InGa5Te5Se, 2D sheet, +0.75% biaxial strain in its plane by RPBE (remark: doubtful) => ionization energy 5.24 eV